Simulation summary

monolayer NbOBr2 in the NbOI2 structure, at -2% strain along the halogen-bridged axis with the other axis held, uniform polarization reversal at fixed lattice by r2SCAN (remark: not checked against measurements) => switching barrier 27.48 meV per 8-atom cell